Relaxed structures from a DFT study of interstitial O in amorphous In-Ga-Zn oxide (In:Ga:Zn = 2:1:2)

They can include metastable forms and reference structures, such as a clean host or a free molecule. Learned potentials proposed many of the starting structures, and made any amorphous part.

A periodic cell (Ga14In28O92Zn28), relaxed in r2SCAN:
162
Lattice="12.7584 0 0 0 12.7584 0 0 0 12.7584" pbc="T T T"
In 7.32 12.173 0
O 3.693 1.114 0.142
O 3.166 8.308 0.128
Zn 4.408 10.062 0.146
Zn 4.579 6.854 0.211
Zn 11.247 2.989 0.258
In 0.584 5.702 0.295
In 8.492 5.433 0.409
Ga 0.503 11.804 0.426
O 9.093 0.38 0.584
Zn 10.152 10.593 0.616
O 10.803 8.572 0.692
In 5.993 2.812 0.807
O 9.605 3.803 1.083
O 6.06 10.961 1.106
In 7.297 9.134 1.203
O 1.71 2.79 1.387
Zn 12.608 8.931 1.444
O 11.671 11.638 1.394
O 8.215 7.146 1.546
O 1.775 12.557 1.571
O 0.909 7.213 1.712
O 11.419 1.91 1.987
O 4.101 6.418 1.951
In 9.121 1.841 2.136
O 12.382 4.795 2.067
O 3.645 10.143 2.051
O 4.55 3.294 2.214
In 2.768 8.119 2.244
In 3.21 1.61 2.269
O 9.009 9.969 2.255
O 7.123 2.08 2.388
Ga 11.412 0.182 2.632
Zn 0.24 3.019 2.598
In 9.882 8.028 2.628
Zn 10.511 4.423 2.724
Ga 2.252 11.206 2.674
O 1.034 9.865 2.763
Ga 4.716 4.995 2.905
O 6.258 8.734 3.11
In 5.341 10.842 3.092
O 4.445 0.133 3.244
O 6.543 5.178 3.218
Zn 12.527 6.552 3.242
Zn 7.148 6.955 3.303
O 11.721 8.483 3.421
O 9.759 0.251 3.526
Zn 8.733 11.305 3.528
O 10.537 6.088 3.603
Zn 6.162 1.049 3.687
O 9.383 3.207 3.874
O 6.957 11.956 3.978
O 12.576 12.435 3.981
Zn 7.521 3.912 4.323
O 3.129 8.059 4.276
In 12.306 10.279 4.281
O 3.025 2.026 4.399
O 8.639 7.695 4.403
O 3.844 4.976 4.518
O 2.485 11.487 4.476
O 12.551 2.677 4.555
O 0.681 6.211 4.924
Zn 2.679 6.374 5.044
O 10.29 10.692 4.994
Ga 3.228 0.307 5.066
O 6.276 2.461 5.093
Zn 6.089 8.578 5.129
O 4.931 10.193 5.112
Ga 0.173 0.967 5.243
Ga 9.754 6.328 5.301
Zn 0.346 4.373 5.454
In 2.918 9.698 5.477
In 4.292 3.284 5.58
Zn 9.839 12.497 5.571
In 10.385 2.917 5.669
O 8.311 5.226 5.691
Zn 9.317 9.123 5.653
O 0.754 9.51 5.844
In 6.369 11.501 6.013
Zn 12.7 7.577 6.111
O 7.498 9.681 6.055
O 4.675 0.099 6.23
O 1.648 0.588 6.229
O 11.236 4.753 6.167
O 11.309 0.894 6.294
O 10.664 7.708 6.256
O 8.118 12.742 6.465
Zn 7.313 1.921 6.639
O 1.845 3.825 6.59
O 5.686 7.575 6.904
O 2.49 6.741 6.957
O 8.952 2.743 7.12
O 5.601 4.326 7.057
In 7.054 5.843 7.232
Zn 1.788 2.058 7.506
O 3.817 2.367 7.628
O 3.101 9.7 7.641
Ga 2.027 5.172 7.817
Ga 4.697 0.742 7.95
O 8.398 7.428 7.904
In 0.895 9.906 7.914
Zn 11.493 4.94 8.048
Ga 11.694 0.371 8.121
O 12.718 8.027 8.055
In 7.07 9.068 8.055
O 6.044 11.099 8.143
In 3.868 7.671 8.165
Zn 10.727 8.048 8.286
O 6.467 1.18 8.357
O 12.218 11.395 8.399
In 8.112 12.266 8.522
O 0.26 1.567 8.57
Ga 4.731 3.751 8.555
O 8.735 10.294 8.612
Zn 9.475 2.595 8.931
O 3.516 5.068 8.932
O 0.538 5.157 8.856
O 10.056 0.547 8.976
O 10.524 6.266 9.162
O 3.658 12.732 9.231
O 7.434 5.366 9.327
In 4.233 10.696 9.286
O 11.068 3.58 9.386
O 5.255 8.771 9.441
Zn 0.542 6.959 9.575
Ga 8.732 6.633 9.663
O 2.537 7.456 9.889
O 1.359 10.068 9.907
O 5.442 3.264 10.123
O 10.89 8.95 10.148
In 6.761 1.688 10.441
In 12.709 2.628 10.355
O 7.82 8.13 10.441
In 12.296 10.868 10.528
O 8.656 2.441 10.646
In 9.101 9.975 10.595
O 7.816 12.435 10.602
Zn 10.852 4.98 10.736
Zn 3.205 5.811 10.705
Zn 6.364 4.818 10.815
Ga 6.056 7.951 10.906
O 1.902 2.274 10.959
O 5.117 6.351 11.147
In 2.73 0.212 11.153
In 9.769 0.661 11.274
O 3.757 10.994 11.33
O 10.528 11.4 11.429
O 0.186 7.2 11.51
In 1.8 8.783 11.465
O 0.747 12.445 11.486
O 9.562 6.198 11.55
O 11.49 1.648 11.705
Zn 11.031 7.765 11.716
O 12.261 4.29 11.908
O 2.433 5.03 12.264
O 6.347 1.172 12.369
O 4.113 2.458 12.403
Ga 2.392 3.205 12.466
O 8.309 10.267 12.464
O 5.801 8.506 12.624
O 0.475 10.004 12.61
O 6.734 4.535 12.678

A periodic cell (Ga14In28O92Zn28), relaxed in HSE06:
162
Lattice="12.7584 0 0 0 12.7584 0 0 0 12.7584" pbc="T T T"
O 3.699 1.127 0.128
O 3.154 8.327 0.137
Zn 4.402 10.078 0.145
Zn 4.58 6.894 0.226
Zn 11.236 2.978 0.255
In 0.579 5.696 0.3
In 8.502 5.433 0.4
Ga 0.508 11.793 0.424
O 9.08 0.401 0.572
Zn 10.155 10.586 0.608
O 10.804 8.572 0.696
In 6.004 2.808 0.79
O 9.602 3.811 1.09
O 6.067 10.977 1.107
In 7.295 9.152 1.194
O 1.73 2.773 1.406
Zn 12.611 8.925 1.45
O 11.667 11.653 1.375
O 8.222 7.153 1.52
O 1.773 12.543 1.564
O 0.915 7.208 1.712
O 11.409 1.913 1.99
O 4.104 6.43 1.962
In 9.118 1.849 2.136
O 12.389 4.796 2.074
O 3.645 10.143 2.06
O 4.568 3.305 2.191
O 9.001 9.965 2.245
In 3.243 1.621 2.269
In 2.766 8.12 2.252
O 7.122 2.047 2.355
Ga 11.403 0.182 2.621
Zn 0.245 3.015 2.594
In 9.88 8.036 2.617
Zn 10.516 4.422 2.727
Ga 2.251 11.207 2.674
O 1.026 9.877 2.772
Ga 4.715 4.997 2.905
O 6.259 8.745 3.098
In 5.339 10.851 3.086
O 4.451 0.137 3.227
O 6.535 5.188 3.237
Zn 12.529 6.55 3.249
Zn 7.147 6.965 3.259
O 11.711 8.488 3.421
O 9.753 0.254 3.513
Zn 8.726 11.311 3.51
O 10.524 6.095 3.597
Zn 6.169 1.054 3.688
O 9.38 3.21 3.881
O 6.949 11.949 3.985
O 12.556 12.429 3.975
O 3.095 8.075 4.283
In 12.303 10.278 4.277
O 3.083 2.033 4.4
Zn 7.527 3.942 4.354
O 8.632 7.707 4.379
O 3.841 4.967 4.514
O 2.498 11.499 4.47
O 12.555 2.67 4.551
O 0.683 6.218 4.936
O 10.29 10.693 4.979
Ga 3.24 0.317 5.064
O 6.294 2.469 5.103
Zn 2.687 6.379 5.06
Zn 6.09 8.598 5.125
O 4.923 10.2 5.102
Ga 0.165 0.961 5.229
Ga 9.727 6.35 5.281
Zn 0.348 4.372 5.469
In 2.912 9.717 5.471
In 4.322 3.296 5.583
Zn 9.311 9.131 5.637
Zn 9.845 12.494 5.567
In 10.396 2.916 5.659
O 8.3 5.257 5.719
O 0.751 9.536 5.845
In 6.364 11.495 6.011
Zn 12.676 7.592 6.097
O 7.494 9.686 6.06
O 4.681 0.088 6.228
O 1.648 0.604 6.201
O 11.247 4.725 6.172
O 11.316 0.887 6.292
O 10.641 7.705 6.252
O 8.12 12.715 6.474
Zn 7.334 1.891 6.641
O 1.833 3.826 6.61
O 5.682 7.592 6.919
O 2.546 6.713 6.983
O 8.975 2.719 7.102
O 5.577 4.362 7.07
In 7.04 5.863 7.254
Zn 1.79 2.055 7.495
O 3.838 2.358 7.606
O 3.09 9.718 7.643
Ga 2.034 5.162 7.838
Ga 4.705 0.735 7.944
O 8.376 7.444 7.931
In 0.887 9.907 7.915
O 12.707 8.041 8.038
In 7.059 9.075 8.048
Ga 11.705 0.366 8.118
Zn 11.494 4.935 8.051
O 6.032 11.094 8.131
In 3.863 7.716 8.168
Zn 10.72 8.029 8.291
O 6.472 1.163 8.357
O 12.238 11.398 8.409
In 8.116 12.261 8.527
O 0.268 1.554 8.579
Ga 4.726 3.735 8.556
O 8.7 10.293 8.641
O 0.528 5.197 8.838
Zn 9.51 2.575 8.916
O 10.065 0.528 8.964
O 3.468 4.975 8.989
O 10.5 6.252 9.159
O 3.666 12.736 9.231
O 7.417 5.385 9.334
In 4.252 10.712 9.288
O 11.095 3.565 9.389
O 5.261 8.782 9.446
Zn 0.556 6.984 9.561
Ga 8.723 6.635 9.678
O 2.553 7.453 9.893
O 1.311 10.006 9.914
O 5.473 3.25 10.104
O 10.867 8.939 10.153
In 6.782 1.686 10.43
In 12.704 2.594 10.368
O 7.824 8.115 10.486
In 12.293 10.865 10.53
O 8.671 2.417 10.623
In 9.094 9.961 10.604
O 7.817 12.442 10.597
Zn 10.872 4.974 10.728
Zn 3.207 5.805 10.718
Zn 6.346 4.817 10.818
Ga 6.055 7.954 10.91
O 1.883 2.256 10.989
In 2.734 0.212 11.154
O 5.117 6.359 11.167
In 9.765 0.648 11.269
O 3.766 11.01 11.315
O 10.526 11.391 11.41
O 0.187 7.187 11.513
In 1.781 8.761 11.48
O 0.765 12.415 11.48
O 9.576 6.181 11.556
O 11.477 1.635 11.701
Zn 11.03 7.759 11.719
O 12.262 4.279 11.922
O 6.344 1.177 12.347
O 2.414 5.021 12.277
O 4.101 2.452 12.418
Ga 2.386 3.2 12.48
O 8.303 10.287 12.46
O 5.798 8.529 12.62
O 0.474 9.996 12.615
O 6.765 4.518 12.672
In 7.317 12.191 12.755

A periodic cell (Ga14In28O92Zn28, charge -1, net moment 1 μB), relaxed in r2SCAN:
162
Lattice="12.7584 0 0 0 12.7584 0 0 0 12.7584" pbc="T T T"
O 3.63 1.51 0.18
Zn 11.221 2.896 0.246
Zn 4.569 6.897 0.211
O 3.168 8.349 0.151
Zn 4.405 10.093 0.168
In 8.462 5.4 0.43
In 0.481 5.641 0.352
O 9.09 0.441 0.498
Ga 0.557 11.817 0.478
In 5.706 2.677 0.55
Zn 10.178 10.589 0.604
O 10.793 8.565 0.705
O 9.604 3.777 1.095
O 6.085 11.004 1.133
In 7.32 9.182 1.193
O 1.675 2.867 1.42
O 11.672 11.67 1.373
O 8.203 7.151 1.538
Zn 12.596 8.925 1.456
O 0.889 7.214 1.723
O 1.761 12.571 1.678
O 6.956 1.734 2.027
O 11.382 1.926 2.005
O 4.139 6.449 1.959
In 8.996 1.864 2.091
O 4.523 3.306 2.142
O 12.328 4.82 2.139
O 3.64 10.136 2.079
In 3.144 1.603 2.256
In 2.752 8.107 2.258
O 9.025 9.977 2.264
Ga 11.368 0.196 2.621
Zn 0.213 3.029 2.598
In 9.866 8.022 2.642
Zn 10.463 4.417 2.731
Ga 2.262 11.195 2.737
O 1.016 9.871 2.777
Ga 4.728 4.978 2.861
O 6.271 8.758 3.118
In 5.339 10.826 3.108
O 6.549 5.188 3.231
O 4.375 0.089 3.278
Zn 12.51 6.556 3.276
Zn 7.122 6.978 3.283
O 11.705 8.471 3.442
O 9.706 0.265 3.494
Zn 8.696 11.312 3.528
Zn 6.115 1.044 3.592
O 10.494 6.076 3.633
O 9.285 3.189 3.856
O 6.929 11.953 3.995
O 12.524 12.432 3.982
O 3.101 8.048 4.293
In 12.307 10.268 4.306
O 3.023 2.021 4.393
Zn 7.503 3.994 4.421
O 8.616 7.706 4.419
O 3.852 4.971 4.483
O 2.442 11.453 4.545
O 12.515 2.674 4.568
O 0.681 6.206 4.948
O 6.29 2.451 5.005
O 10.29 10.684 4.994
Ga 3.239 0.29 5.05
Zn 2.69 6.354 5.067
O 4.915 10.17 5.132
Ga 0.178 0.958 5.231
Zn 6.087 8.569 5.155
Ga 9.726 6.349 5.325
In 4.291 3.275 5.544
Zn 0.349 4.365 5.476
In 2.91 9.665 5.528
Zn 9.87 12.498 5.544
In 10.4 2.902 5.609
Zn 9.308 9.134 5.678
O 8.301 5.248 5.754
O 0.729 9.477 5.887
In 6.354 11.487 6.023
Zn 12.686 7.553 6.142
O 7.486 9.671 6.075
O 4.677 0.089 6.229
O 1.652 0.603 6.216
O 11.236 4.73 6.172
O 11.335 0.869 6.298
O 10.651 7.708 6.283
O 8.141 12.71 6.421
Zn 7.331 1.868 6.548
O 1.868 3.83 6.587
O 5.66 7.581 6.95
O 5.612 4.313 7.005
O 2.507 6.729 6.985
O 8.968 2.694 7.056
In 7.018 5.865 7.279
Zn 1.815 2.054 7.512
O 3.838 2.358 7.587
O 3.089 9.675 7.684
Ga 2.048 5.157 7.842
Ga 4.713 0.735 7.948
O 8.38 7.426 7.923
In 0.895 9.828 7.974
Ga 11.772 0.367 8.119
Zn 11.493 4.9 8.056
O 12.714 7.952 8.1
In 7.059 9.073 8.09
O 6.049 11.09 8.155
O 6.511 1.148 8.27
In 3.846 7.644 8.261
Zn 10.702 7.996 8.323
Ga 4.746 3.742 8.508
O 12.325 11.406 8.458
In 8.168 12.237 8.469
O 0.301 1.585 8.588
O 8.773 10.272 8.577
Zn 9.557 2.533 8.848
O 10.112 0.51 8.928
O 0.55 5.083 8.871
O 3.554 5.056 8.942
O 3.678 0.007 9.246
O 10.459 6.186 9.151
In 4.216 10.728 9.331
O 11.106 3.529 9.381
O 7.33 5.413 9.374
O 5.216 8.804 9.481
Zn 0.528 6.865 9.627
Ga 8.684 6.635 9.694
O 5.513 3.175 10.019
O 2.521 7.329 9.967
O 1.428 9.995 9.961
O 10.832 8.872 10.143
In 6.89 1.664 10.321
In 0.046 2.685 10.385
O 7.805 8.19 10.426
O 8.756 2.422 10.588
In 9.137 10.018 10.581
In 12.459 10.973 10.593
O 7.932 12.406 10.555
Zn 10.734 4.901 10.729
Zn 3.251 5.634 10.806
O 2.017 2.349 10.927
Zn 6.26 4.785 10.885
Ga 6.06 7.999 10.931
In 9.848 0.633 11.226
O 5.144 6.41 11.178
In 2.939 0.341 11.295
O 3.903 11.125 11.383
O 10.624 11.379 11.409
O 0.117 7.157 11.542
In 1.731 8.653 11.517
O 9.501 6.191 11.55
O 0.935 12.463 11.566
O 11.586 1.591 11.674
Zn 10.968 7.738 11.722
O 4.338 3.896 11.943
O 12.133 4.277 11.928
O 6.097 1.039 12.079
O 2.255 5.019 12.321
Ga 2.606 3.15 12.509
O 8.339 10.332 12.461
O 6.879 4.315 12.634
O 5.805 8.559 12.648
O 0.49 10.013 12.637
In 7.292 12.251 12.747

A periodic cell (Ga14In28O92Zn28, charge -1, net moment 1 μB), relaxed in HSE06:
162
Lattice="12.7584 0 0 0 12.7584 0 0 0 12.7584" pbc="T T T"
O 3.637 1.495 0.185
Zn 11.216 2.883 0.239
Zn 4.553 6.93 0.228
O 3.145 8.37 0.158
Zn 4.398 10.101 0.166
In 0.493 5.63 0.345
In 8.473 5.394 0.418
O 9.072 0.45 0.489
Ga 0.576 11.813 0.509
In 5.748 2.69 0.578
Zn 10.19 10.578 0.584
O 10.799 8.566 0.702
O 9.6 3.778 1.095
O 6.096 11.013 1.128
In 7.318 9.193 1.174
O 1.698 2.846 1.439
O 11.669 11.688 1.356
O 8.212 7.153 1.508
Zn 12.603 8.921 1.457
O 0.895 7.209 1.718
O 1.769 12.567 1.706
O 11.377 1.922 2.002
O 4.129 6.463 1.974
O 6.977 1.79 2.074
In 9.007 1.866 2.089
O 4.521 3.324 2.119
O 12.339 4.817 2.129
O 3.643 10.138 2.088
O 9.016 9.972 2.243
In 3.175 1.601 2.259
In 2.744 8.112 2.264
Ga 11.363 0.194 2.618
Zn 0.22 3.023 2.591
In 9.865 8.032 2.622
Zn 10.476 4.413 2.725
O 1.009 9.888 2.785
Ga 2.272 11.193 2.756
Ga 4.716 4.984 2.866
O 6.272 8.768 3.103
In 5.345 10.826 3.102
O 6.531 5.197 3.244
Zn 7.119 6.984 3.233
O 4.39 0.086 3.272
Zn 12.51 6.554 3.272
O 11.696 8.478 3.431
O 9.703 0.264 3.485
Zn 8.697 11.311 3.508
Zn 6.129 1.04 3.609
O 10.481 6.084 3.611
O 9.299 3.193 3.859
O 6.928 11.94 4
O 12.505 12.42 3.983
O 3.065 8.071 4.298
In 12.302 10.261 4.304
O 3.088 2.025 4.395
Zn 7.507 4.002 4.42
O 8.606 7.719 4.384
O 3.843 4.965 4.485
O 12.525 2.66 4.557
O 2.461 11.462 4.556
O 0.679 6.209 4.95
O 6.304 2.457 5.027
O 10.287 10.683 4.979
Ga 3.259 0.299 5.055
Zn 2.691 6.365 5.073
O 4.911 10.172 5.126
Ga 0.174 0.949 5.219
Zn 6.092 8.586 5.152
Ga 9.693 6.369 5.285
In 4.322 3.289 5.548
Zn 0.359 4.359 5.478
In 2.906 9.68 5.538
Zn 9.87 12.492 5.546
In 10.41 2.901 5.6
Zn 9.301 9.137 5.66
O 8.289 5.272 5.759
O 0.721 9.5 5.892
In 6.352 11.478 6.023
Zn 12.668 7.563 6.13
O 7.483 9.67 6.083
O 4.688 0.081 6.237
O 1.657 0.623 6.19
O 11.262 4.689 6.173
O 11.341 0.863 6.295
O 10.629 7.694 6.257
O 8.139 12.688 6.433
Zn 7.351 1.852 6.561
O 1.862 3.836 6.605
O 8.993 2.679 7.043
O 5.598 4.349 7.012
O 2.536 6.727 6.997
O 5.662 7.593 6.967
In 7.016 5.881 7.293
Zn 1.818 2.056 7.5
O 3.859 2.361 7.574
O 3.065 9.693 7.692
Ga 2.053 5.164 7.849
Ga 4.728 0.743 7.948
O 8.374 7.44 7.943
In 0.867 9.828 7.98
Ga 11.772 0.374 8.114
Zn 11.507 4.868 8.055
O 12.681 7.968 8.084
In 7.05 9.072 8.089
O 6.035 11.078 8.145
O 6.523 1.135 8.285
In 3.834 7.68 8.262
Zn 10.66 7.931 8.301
Ga 4.745 3.748 8.507
O 12.343 11.426 8.472
In 8.158 12.24 8.48
O 0.32 1.56 8.603
O 8.727 10.284 8.604
Zn 9.583 2.518 8.841
O 10.112 0.495 8.92
O 0.548 5.126 8.855
O 3.531 5.024 8.966
O 10.418 6.12 9.129
O 3.704 0.017 9.256
In 4.238 10.745 9.326
O 11.146 3.49 9.381
O 7.305 5.439 9.377
O 5.204 8.81 9.483
Zn 0.521 6.897 9.613
Ga 8.677 6.633 9.714
O 5.529 3.178 10.001
O 2.514 7.35 9.962
O 1.365 9.965 9.971
O 10.726 8.76 10.127
In 6.894 1.683 10.33
In 0.049 2.638 10.406
O 7.78 8.168 10.45
O 8.765 2.408 10.573
In 9.135 9.98 10.577
In 12.501 11.064 10.604
O 7.918 12.429 10.556
Zn 10.751 4.878 10.712
Zn 3.218 5.652 10.802
Zn 6.237 4.791 10.886
Ga 6.036 7.989 10.93
O 2.013 2.341 10.954
In 9.833 0.616 11.219
O 5.112 6.411 11.198
In 2.964 0.349 11.302
O 3.906 11.133 11.368
O 10.632 11.356 11.366
O 9.508 6.158 11.549
O 0.12 7.151 11.549
In 1.708 8.653 11.527
O 0.971 12.475 11.604
O 11.569 1.563 11.67
Zn 10.961 7.711 11.729
O 12.14 4.26 11.933
O 4.359 3.862 11.966
O 6.136 1.07 12.104
O 2.266 5.007 12.335
O 8.342 10.338 12.444
Ga 2.61 3.139 12.531
O 6.883 4.332 12.635
O 5.797 8.572 12.643
O 0.501 10.027 12.648
In 7.295 12.246 12.725

A periodic cell (Ga14In28O92Zn28, charge -1, net moment 1 μB), relaxed in HSE06:
162
Lattice="12.7584 0 0 0 12.7584 0 0 0 12.7584" pbc="T T T"
O 6.593 4.352 0.02
O 3.631 1.82 0.15
Zn 4.576 6.908 0.248
O 3.186 8.393 0.156
Zn 4.413 10.123 0.15
Zn 11.37 2.914 0.274
O 9.078 0.434 0.444
In 0.685 5.653 0.371
In 8.371 5.322 0.451
Zn 10.218 10.609 0.535
Ga 0.634 11.855 0.535
In 5.707 2.614 0.657
O 10.847 8.629 0.676
O 9.566 3.688 1.058
In 7.331 9.213 1.119
O 6.104 11.033 1.088
O 11.703 11.734 1.329
O 8.21 7.159 1.465
Zn 12.637 8.954 1.451
O 1.66 2.849 1.593
O 0.956 7.236 1.735
O 1.849 12.615 1.698
O 6.998 1.681 2.04
O 11.393 1.925 2.019
O 4.164 6.512 2.01
In 9.032 1.835 2.067
O 12.333 4.862 2.115
O 3.648 10.178 2.088
O 9.021 9.994 2.185
In 3.189 1.667 2.3
O 4.589 3.31 2.252
In 2.794 8.156 2.274
Ga 11.388 0.198 2.631
Zn 10.437 4.454 2.641
In 9.878 8.047 2.564
Zn 0.16 3.078 2.69
O 1.001 9.95 2.784
Ga 2.288 11.234 2.774
Ga 4.734 5.02 2.889
O 6.27 8.818 3.07
In 5.363 10.884 3.069
O 6.547 5.248 3.245
Zn 7.13 7.039 3.21
O 4.39 0.132 3.267
Zn 12.501 6.565 3.261
O 11.703 8.485 3.406
O 9.715 0.252 3.473
Zn 8.705 11.294 3.497
Zn 6.141 1.064 3.629
O 10.459 6.092 3.589
O 9.302 3.202 3.821
O 6.945 11.96 3.995
O 12.522 12.43 3.997
O 8.62 7.777 4.347
O 3.055 8.112 4.314
In 12.283 10.263 4.311
O 3.048 2.038 4.437
Zn 7.51 3.99 4.365
O 3.819 5.006 4.483
O 12.492 2.671 4.619
O 2.439 11.505 4.574
O 0.653 6.22 4.945
O 6.303 2.478 5.009
O 10.261 10.684 4.977
Ga 3.242 0.323 5.096
Zn 2.661 6.396 5.068
Zn 6.037 8.674 5.097
O 4.876 10.269 5.091
Ga 0.164 0.948 5.258
Ga 9.666 6.412 5.252
Zn 0.338 4.388 5.538
In 2.887 9.721 5.543
Zn 9.835 12.498 5.55
In 10.412 2.95 5.565
In 4.266 3.314 5.554
O 8.27 5.289 5.68
Zn 9.263 9.145 5.698
O 0.687 9.504 5.909
In 6.332 11.531 6.017
Zn 12.653 7.56 6.148
O 7.443 9.727 6.069
O 1.648 0.637 6.237
O 11.268 4.696 6.248
O 4.689 0.15 6.262
O 11.323 0.835 6.302
O 10.62 7.688 6.267
O 8.112 12.725 6.455
Zn 7.336 1.893 6.551
O 1.867 3.848 6.61
O 5.526 7.694 6.824
O 5.525 4.356 6.916
O 9 2.693 7.003
In 6.833 5.999 6.995
O 2.45 6.753 6.994
Zn 1.844 2.077 7.54
O 3.863 2.437 7.656
O 8.262 7.497 7.72
O 3.023 9.732 7.677
Ga 2.034 5.172 7.856
Ga 4.73 0.825 7.975
In 0.83 9.818 7.998
Ga 11.766 0.382 8.106
Zn 11.44 4.903 8.149
O 12.643 7.949 8.126
In 7.016 9.145 8.09
In 3.793 7.706 8.212
O 6.026 11.132 8.167
O 6.521 1.237 8.318
Zn 10.622 7.801 8.327
Ga 4.827 3.868 8.533
O 12.361 11.455 8.505
In 8.104 12.269 8.503
O 0.276 1.617 8.575
O 8.741 10.334 8.609
Zn 9.626 2.469 8.765
O 10.106 0.518 8.927
O 0.531 5.114 8.883
O 3.538 5.103 8.938
O 6.803 5.644 9.05
O 10.101 6.018 9.088
O 3.7 0.059 9.253
In 4.178 10.783 9.331
Ga 8.355 6.622 9.44
O 11.098 3.526 9.471
O 5.105 8.841 9.457
Zn 0.545 6.888 9.642
O 2.51 7.395 9.948
O 1.419 10.03 9.968
O 5.482 3.316 10.119
O 7.66 8.249 10.227
O 10.681 8.562 10.172
In 6.887 1.822 10.359
In 0.059 2.694 10.369
O 8.771 2.609 10.528
In 9.207 9.905 10.547
Zn 9.945 4.554 10.63
In 12.604 11.196 10.633
O 7.92 12.606 10.552
Zn 3.234 5.725 10.765
O 2.068 2.363 10.872
Zn 6.391 4.896 10.881
Ga 5.972 7.995 10.877
O 8.339 5.651 11.133
In 9.843 0.632 11.202
O 5.097 6.397 11.226
In 3.062 0.473 11.305
O 10.673 11.349 11.309
O 3.931 11.224 11.39
In 1.753 8.705 11.524
O 11.529 1.626 11.62
O 0.264 7.128 11.594
O 1.046 12.58 11.655
Zn 11.064 7.585 11.784
O 6.065 1.071 12.072
O 0.129 3.865 12.209
O 10.363 5.766 12.203
O 2.607 4.983 12.412
O 8.347 10.355 12.364
Ga 2.174 3.152 12.563
O 5.814 8.587 12.596
O 0.56 10.084 12.641
In 7.289 12.267 12.679

A periodic cell (Ga14In28O92Zn28, charge -2), relaxed in r2SCAN:
162
Lattice="12.7584 0 0 0 12.7584 0 0 0 12.7584" pbc="T T T"
O 3.633 1.9 0.141
O 6.675 4.401 0.085
O 3.203 8.37 0.133
Zn 4.417 10.081 0.146
Zn 4.563 6.833 0.222
Zn 11.338 2.84 0.264
In 8.575 5.356 0.337
In 0.341 5.687 0.277
O 9.085 0.334 0.485
Ga 0.632 11.897 0.505
In 5.736 2.656 0.645
Zn 10.171 10.685 0.554
O 10.835 8.733 0.689
O 9.606 3.638 1.045
In 7.329 9.167 1.123
O 6.075 10.986 1.091
O 11.719 11.733 1.338
Zn 12.626 8.997 1.42
O 8.235 7.138 1.469
O 1.654 2.842 1.602
O 0.865 7.246 1.673
O 1.87 12.618 1.673
O 6.99 1.623 2.014
O 11.401 1.905 2.036
O 4.158 6.493 1.996
In 9.029 1.802 2.071
O 3.632 10.147 2.079
O 12.332 4.832 2.176
In 2.739 8.112 2.224
O 9.003 9.998 2.213
In 3.197 1.671 2.282
O 4.633 3.293 2.293
Zn 10.439 4.431 2.643
In 9.886 8.046 2.567
Ga 11.398 0.186 2.651
Zn 0.17 3.064 2.709
Ga 2.28 11.221 2.749
O 0.984 9.942 2.761
Ga 4.716 5.017 2.905
O 6.272 8.791 3.065
In 5.348 10.866 3.067
Zn 12.496 6.561 3.244
Zn 7.145 7.012 3.218
O 4.386 0.125 3.269
O 6.499 5.262 3.367
O 9.717 0.23 3.488
O 11.698 8.466 3.453
Zn 8.682 11.284 3.52
Zn 6.132 1.063 3.626
O 10.451 6.073 3.591
O 9.286 3.173 3.832
O 6.932 11.962 3.994
O 12.546 12.433 4.012
O 3.031 8.084 4.269
In 12.281 10.265 4.309
O 2.997 2.025 4.43
Zn 7.506 3.965 4.372
O 8.615 7.756 4.372
O 3.744 4.979 4.466
O 12.482 2.674 4.638
O 2.424 11.488 4.556
O 0.629 6.221 4.942
O 6.3 2.454 5.014
Zn 2.63 6.388 5.046
O 10.264 10.681 4.998
Ga 3.216 0.309 5.083
Zn 6.069 8.653 5.07
O 4.883 10.244 5.085
Ga 0.163 0.959 5.279
Ga 9.692 6.394 5.27
Zn 0.324 4.39 5.521
In 2.896 9.688 5.519
Zn 9.82 12.494 5.541
In 10.373 2.942 5.612
In 4.219 3.3 5.561
O 8.318 5.233 5.689
Zn 9.271 9.136 5.705
O 0.703 9.504 5.895
In 6.319 11.534 6.022
Zn 12.658 7.572 6.142
O 7.453 9.727 6.054
O 4.656 0.146 6.258
O 1.642 0.62 6.27
O 11.292 0.846 6.292
O 11.254 4.709 6.254
O 10.63 7.701 6.276
O 8.108 12.748 6.438
Zn 7.341 1.921 6.569
O 1.863 3.841 6.591
O 5.528 7.692 6.78
O 5.518 4.344 6.878
In 6.837 5.989 6.936
O 2.434 6.764 6.963
O 8.986 2.725 7.106
Zn 1.838 2.086 7.56
O 3.846 2.467 7.684
O 8.266 7.462 7.702
O 3.054 9.722 7.655
Ga 2.04 5.175 7.834
Ga 4.695 0.839 7.964
In 0.863 9.862 7.981
Ga 11.711 0.395 8.103
Zn 11.442 4.891 8.149
O 12.662 7.996 8.105
In 7.019 9.123 8.083
In 3.823 7.67 8.196
O 6.025 11.117 8.16
O 6.495 1.222 8.292
Zn 10.645 7.89 8.334
O 0.213 1.667 8.526
Ga 4.882 3.925 8.547
O 12.338 11.473 8.494
In 8.114 12.26 8.488
O 8.768 10.308 8.569
O 10.066 0.552 8.928
Zn 9.567 2.58 8.908
O 0.532 5.137 8.861
O 3.56 5.156 8.912
O 6.748 5.617 8.994
O 10.184 6.114 9.078
O 3.695 0.062 9.261
In 4.156 10.766 9.341
Ga 8.349 6.545 9.411
O 5.134 8.82 9.453
O 11.072 3.617 9.595
Zn 0.562 6.926 9.597
O 2.533 7.421 9.915
O 1.5 10.121 9.939
O 5.482 3.317 10.141
O 7.689 8.196 10.225
O 10.749 8.664 10.168
In 6.801 1.724 10.351
In 0.042 2.628 10.386
In 9.176 9.915 10.546
O 8.689 2.429 10.611
In 12.586 11.19 10.63
O 7.852 12.469 10.555
O 2.081 2.396 10.848
Zn 10.357 4.974 10.773
Zn 3.194 5.729 10.765
Zn 6.483 4.854 10.911
Ga 5.988 7.941 10.869
O 8.414 5.536 11.037
In 9.783 0.608 11.206
O 5.105 6.338 11.206
In 3.09 0.509 11.322
O 10.649 11.355 11.317
O 3.943 11.218 11.41
O 0.277 7.231 11.504
In 1.792 8.742 11.485
O 11.528 1.531 11.631
O 1.05 12.62 11.625
Zn 11.082 7.7 11.801
O 5.99 1.023 12.095
O 0.12 3.77 12.225
O 2.478 5.061 12.387
O 8.331 10.321 12.383
O 10.761 5.863 12.453
Ga 2.119 3.223 12.561
O 5.815 8.537 12.588
O 0.572 10.118 12.605
In 7.252 12.234 12.696
